Simulation summary

1. indium gallium zinc oxide InGaZnO4 (space group P2/m), Si–vacancy complex (Si_Ga–V_Zn), Ga and Zn ordered in rows, charge 0, spin 1/2, about C1 symmetry, nucleus: O with 2 Ga at 1.87 to 2.18 Å and 2 Zn at 2.01 to 2.03 Å, 2.54 Å from the atom with the most spin: DD-PBE0 on HSE06 geometries (remark: this charge is never the stable one) isotropic ¹⁷O hyperfine constant A_iso -12.6 MHz, axial component of the ¹⁷O hyperfine tensor, (A∥ − A_iso)/2 -13.4 MHz, quadrupolar coupling constant χ of oxygen-17 -2.92 MHz, Voronoi spin population of the atom 0.073 electrons
2. argutite (GeO2), Ge monovacancy, charge -3, spin 1/2, about C1 symmetry, nucleus: O with 2 Ge at 1.91 to 1.92 Å, with the most spin: PBEsol on HSE06 geometries isotropic ¹⁷O hyperfine constant A_iso -18.4 MHz, axial component of the ¹⁷O hyperfine tensor, (A∥ − A_iso)/2 -80.1 MHz, quadrupolar coupling constant χ of oxygen-17 -5.41 MHz, Voronoi spin population of the atom 0.546 electrons
3. α-Al2O3 (space group R-3c), vacancy of O, charge +1, spin 1/2, about C2 symmetry, nucleus: O with 4 Al at 1.84 to 1.99 Å, 1.84 Å from the atom with the most spin, mean of 2 alike: PBEsol on HSE06 geometries isotropic ¹⁷O hyperfine constant A_iso -9.30 MHz, axial component of the ¹⁷O hyperfine tensor, (A∥ − A_iso)/2 -2.12 MHz, quadrupolar coupling constant χ of oxygen-17 2.38 MHz, Voronoi spin population of the atom 0.015 electrons
4. alpha-quartz SiO2, substitutional Cr on the Si site, charge 0, spin 1, about C2 symmetry, nucleus: O with 1 Si at 1.62 Å and 1 Cr at 1.74 Å, 1.74 Å from the atom with the most spin, mean of 2 alike, the higher in isotropic coupling's size of 2 such: HSE06 isotropic ¹⁷O hyperfine constant A_iso 1.77 MHz, axial component of the ¹⁷O hyperfine tensor, (A∥ − A_iso)/2 3.12 MHz, quadrupolar coupling constant χ of oxygen-17 -4.39 MHz, ηQ 0.45, Voronoi spin population of the atom 0.039 electrons, spin-up minus spin-down p occupation in the atom's PAW sphere 0.019 electrons
5. rutile TiO2 (space group P42/mnm), vacancy of O, charge +1, spin 1/2, about Cs symmetry, nucleus: O with 3 Ti at 1.75 to 2.03 Å, 2.03 Å from the atom with the most spin: DD-PBE0 on HSE06 geometries (remark: the defect's images may have set the spin's place; its structure isn't quite that of the measured centre) isotropic ¹⁷O hyperfine constant A_iso 5.23 MHz, axial component of the ¹⁷O hyperfine tensor, (A∥ − A_iso)/2 -2.12 MHz, quadrupolar coupling constant χ of oxygen-17 1.27 MHz, Voronoi spin population of the atom 0.012 electrons
6. bixbyite In2O3, substitutional Ca on the In site, charge 0, spin 1/2, on the In site with 6 O at a mean 2.18 Å, about C1 symmetry, nucleus: O with 4 In at 2.13 to 2.29 Å, 2.73 Å from the atom with the most spin: r2SCAN on HSE06 geometries (remark: a lower, rearranged state exists; in a test radical the isotropic part was over 25% off the all-electron value) isotropic ¹⁷O hyperfine constant A_iso -17.6 MHz, axial component of the ¹⁷O hyperfine tensor, (A∥ − A_iso)/2 -21.1 MHz
7. monoclinic HfO2 (space group P21/c), interstitial Co, charge +1, spin 1, about Ci symmetry, nucleus: O with 4 Hf at 2.17 to 2.27 Å, 2.61 Å from the atom with the most spin, mean of 2 alike: DD-PBE0 on HSE06 geometries isotropic ¹⁷O hyperfine constant A_iso -6.84 MHz, axial component of the ¹⁷O hyperfine tensor, (A∥ − A_iso)/2 -1.83 MHz, quadrupolar coupling constant χ of oxygen-17 1.13 MHz, Voronoi spin population of the atom 0.016 electrons
8. wurtzite AlN (space group P63mc), O on N's site next to a vacancy of Al, charge -1, spin 1/2, about C1 symmetry, nucleus: O with 3 Al at 1.81 to 1.82 Å, part of the defect, 3.56 Å from the atom with the most spin: PBEsol on HSE06 geometries isotropic ¹⁷O hyperfine constant A_iso 0.85 MHz, axial component of the ¹⁷O hyperfine tensor, (A∥ − A_iso)/2 -0.13 MHz, quadrupolar coupling constant χ of oxygen-17 3.33 MHz, Voronoi spin population of the atom 0.001 electrons
9. ordered Hf0.5Zr0.5O2 (space group Pc), substitutional Cu on the Hf site, polar orthorhombic phase, Hf and Zr in alternate (001) planes, charge -1, spin 1, about C1 symmetry, nucleus: O with 1 Cu at 2.01 Å, 1 Hf at 2.04 Å and 1 Zr at 2.16 Å, 2.01 Å from the atom with the most spin, mean of 2 alike: DD-PBE0 on HSE06 geometries isotropic ¹⁷O hyperfine constant A_iso -26.8 MHz, axial component of the ¹⁷O hyperfine tensor, (A∥ − A_iso)/2 -13.4 MHz, quadrupolar coupling constant χ of oxygen-17 -4.62 MHz, Voronoi spin population of the atom 0.166 electrons
10. monoclinic ZrO2 (space group P2_1/c), Zr monovacancy, charge -3, spin 1/2, about C1 symmetry, nucleus: O with 2 Zr at 2.06 to 2.12 Å and 1 O at 2.20 Å, with the most spin: r2SCAN on HSE06 geometries (remark: this charge is never the stable one; in a test radical the isotropic part was over 25% off the all-electron value) isotropic ¹⁷O hyperfine constant A_iso -88.5 MHz, axial component of the ¹⁷O hyperfine tensor, (A∥ − A_iso)/2 -116 MHz
11. wurtzite ZnO (space group P6_3mc), Ga–vacancy complex (Ga_Zn–V_Zn), charge 0, spin 1/2, about C1 symmetry, nucleus: O with 4 Zn at 1.96 to 1.99 Å, 3.01 Å from the atom with the most spin, the higher in isotropic coupling's size of 2 such: HSE06 isotropic ¹⁷O hyperfine constant A_iso -4.27 MHz, axial component of the ¹⁷O hyperfine tensor, (A∥ − A_iso)/2 -5.76 MHz, quadrupolar coupling constant χ of oxygen-17 -0.54 MHz, ηQ 0.51, Voronoi spin population of the atom 0.031 electrons, integrated s spin density inside the atomic PAW sphere 0.001 electrons
12. Si2N2O (space group Cmc2_1), vacancy–vacancy complex (V_O–V_Si), charge -3, spin 1/2, about C1 symmetry, nucleus: O with 2 Si at 1.63 Å, 4.28 Å from the atom with the most spin: DD-PBE0 on HSE06 geometries isotropic ¹⁷O hyperfine constant A_iso -3.80 MHz, axial component of the ¹⁷O hyperfine tensor, (A∥ − A_iso)/2 -0.71 MHz, quadrupolar coupling constant χ of oxygen-17 -5.55 MHz, Voronoi spin population of the atom 0.005 electrons
13. beta-Ga2O3 (space group C2/m), substitutional As on the O site, charge +2, spin 1/2, on the O site with 3 Ga at a mean 1.91 Å, about C1 symmetry, nucleus: O with 3 Ga at 1.86 to 1.96 Å, 2.66 Å from the atom with the most spin: DD-PBE0 on HSE06 geometries (remark: this charge is never the stable one) isotropic ¹⁷O hyperfine constant A_iso -41.3 MHz, axial component of the ¹⁷O hyperfine tensor, (A∥ − A_iso)/2 -11.7 MHz, quadrupolar coupling constant χ of oxygen-17 4.50 MHz, Voronoi spin population of the atom 0.076 electrons
14. hafnon (HfSiO4), substitutional N on the O site, charge +3, spin 1, about C1 symmetry, nucleus: O with 1 N at 1.29 Å, 1 Si at 1.77 Å and 1 Hf at 2.68 Å, 1.29 Å from the atom with the most spin: PBEsol on HSE06 geometries (remark: this charge is never the stable one; a lower, rearranged state exists) isotropic ¹⁷O hyperfine constant A_iso -8.14 MHz, axial component of the ¹⁷O hyperfine tensor, (A∥ − A_iso)/2 13.7 MHz, quadrupolar coupling constant χ of oxygen-17 -8.97 MHz, Voronoi spin population of the atom 0.319 electrons